Calculated properties

1. orthorhombic GaCu2Sr2Ge3 (space group Amm2, No. 38): OFR2 (remark: doubtful: it includes the strain energy of another functional's geometry) enthalpy of formation -0.44 eV atom⁻¹
2. orthorhombic ordered Cd0.25Mg0.75Te (space group Pmm2, No. 25): MACE-MPA-0 (machine-learned potential) enthalpy of formation -0.80 eV atom⁻¹